Computed values

According to r²SCAN, W3MoCu2Al10 [P4/mmm, tetragonal] ((001) in-plane biaxial strain of +0.5%) (remark: doubtful: the average over energy may be far from the value at the Fermi level itself, and can even change the other way) has a mean density of states in a window of roughly ±0.4 eV centred on EF of 0.126 states/eV per atom.
At the vdW-DF level, Ti6C3N2 [C2/m, monoclinic] ((010) in-plane biaxial strain of -3%) shows a mean density of states in a window of roughly ±0.4 eV centred on EF of 0.351 states/eV per atom.
According to r²SCAN, TaNb5W4Co2 [I4mm, tetragonal] (remark: doubtful: a missing or small moment may come from starting with too little spin, or none) has a mean density of states in a window of roughly ±0.4 eV centred on EF of 0.854 states/eV per atom.
According to v2-sregTM, Mn6Co7 [R-3m, rhombohedral] (pressure: 4 GPa) (remark: doubtful) has a mean density of states in a window of roughly ±0.4 eV centred on EF of 1.281 states/eV per atom, a spin polarization near the Fermi level of -7.41 % and a maximum spin magnetic moment on a single atom of 3.256 Bohr magnetons.
At the r²SCAN-L level, W4BC [P2/c, monoclinic] shows a mean density of states in a window of roughly ±0.4 eV centred on EF of 0.443 states/eV per atom.
At the GGA-PBEsol level, Ag2BiAsSe4 [Imma, orthorhombic] (pressure: 1 GPa) shows a mean density of states in a window of roughly ±0.4 eV centred on EF of 0.176 states/eV per atom.
At the GGA-PBEsol level, TaCu6Al5 [Cmmm] shows a mean density of states in a window of roughly ±0.4 eV centred on EF of 0.390 states/eV per atom.
According to r²SCAN, SrCu2O3 [Pmmn] (+1.6% biaxial strain in the (010) plane, other dimensions held) has a mean density of states in a window of roughly ±0.4 eV centred on EF of 0.298 states/eV per atom.